{"compound": "amorphous In-Zn mixed oxide with a molar In-to-Zn ratio of 1:3", "system": "O atom (neighbours Zn at 2.05 Å (which has 4 O), Zn at 2.05 Å (4 O), Zn at 2.13 Å (3 O), In at 2.16 Å (5 O); 1.91 Å from the defect) at an O vacancy (charge 0; the missing O was bonded to 1 In and 3 Zn; nearest metals Zn at 1.4 Å, Zn at 1.8 Å, In at 2.0 Å, Zn at 2.5 Å and Zn at 3.1 Å)", "method": "r²SCAN with a full core hole", "remark": "such values missed their lab check; a learned potential made the glass; the structure isn't a minimum in HSE06", "defect-induced shift of the same atom's O K-edge onset [eV]": -0.87, "O K-edge absorption centroid shift relative to the same atom without the defect [eV]": -0.05}
{"compound": "low-density a-InGaZnO4 model with ρ = 4.75 g·cm⁻³", "system": "9 O atoms (those within 4 Å of the defect) at an O vacancy (charge 0; the missing O was bonded to 1 In and 2 Ga; nearest metals In at 1.6 Å, Ga at 1.6 Å, Ga at 2.5 Å, Ga at 3.3 Å and Ga at 3.6 Å)", "method": "DFT-r2SCAN", "remark": "not checked against measurements; a learned potential made the glass; includes a lasting rearrangement of the glass", "average initial-state O 1s BE shift vs. the same atoms in the defect-free cell [eV]": -0.38}
{"compound": "periclase (MgO)", "system": "substitutional As impurity at the Mg site, charge +1", "method": "DFT-HSE06", "direction-independent on-site spring constant k of arsenic [eV/Å²]": 15.1}
{"compound": "interstitial C at the asymmetric 52.2° grain boundary (3 -4 0)/(2 -11 10) (Σ75) in CsCl-type RuAl", "system": "site ranked 89 of 125 from the most stable by a learned potential, 0.75 solute atoms per nm²", "method": "PBEsol + Landauer transport", "remark": "the same calculation in r2SCAN missed its lab check on pure metals' clean boundaries", "segregation-induced change in GB specific resistance [fΩ m²]": 0.116, "RA product [fΩ m²]": 1.40, "average electron reflection coefficient, incident from the (3 -4 0) grain [%]": 65.5, "average electron reflection coefficient, incident from the (2 -11 10) grain [%]": 65.6, "Landauer conductance divided by cross-sectional area [×10¹⁵ S/m²]": 0.4698}
{"compound": "clean molybdenum (110) surface", "system": "reaction [C4H7O]* + Hf(NMe2)4 → NMe2* + [C4H7O]Hf(NMe2)3* (Hf(NMe2)4 = tetrakis(dimethylamido)hafnium) at a full inhibitor layer of butanal (bound by butanal → C4H7O* + ½ H2; 5.9 per nm²), 1.54 nm² cell", "method": "optB88-vdW//r²SCAN+rVV10", "remark": "not checked against measurements; from a constrained structure, not a true saddle", "transition-state energy relative to the separated reactants [eV]": 4.83, "E_TS − E_IS, with the adsorbed state as initial state (IS) [eV]": 5.60}
{"compound": "gas-phase reaction ZrCp(OMe)3 → ZrCp(OMe)2 + OMe", "method": "PBE0-D3(BJ)", "remark": "not checked against measurements", "reaction enthalpy for bond cleavage at 298 K [kJ mol⁻¹]": 422.9, "ΔrS(298 K, 1 bar) [J/(mol K)]": 181}
{"compound": "wurtzite ZnO", "space_group": "P63mc, #186", "system": "substitutional Rh impurity at the Zn site, net spin 2 μB at charge +1 and 3 μB at charge 0", "method": "DFT-HSE06", "remark": "a lower electronic state was found; one vibration describes it poorly; such values missed their lab check", "Huang–Rhys factor in charge state +1, starting from the geometry of charge state 0": 30, "effective mode energy in charge state +1, one-dimensional +1/0 configuration coordinate [meV]": 39, "effective mode energy in charge state 0, one-dimensional +1/0 configuration coordinate [meV]": 39}
{"compound": "gas-phase ligand-exchange reaction RuCl4 + SiH3N(CH3)2 → Ru(N(CH3)2)Cl3 + SiH3Cl", "method": "PW6B95-D3(BJ)//ωB97X-D3(BJ)", "remark": "not checked against measurements; a ground state's spin is unsure", "enthalpy of reaction at 298 K [kJ mol⁻¹]": -79.6}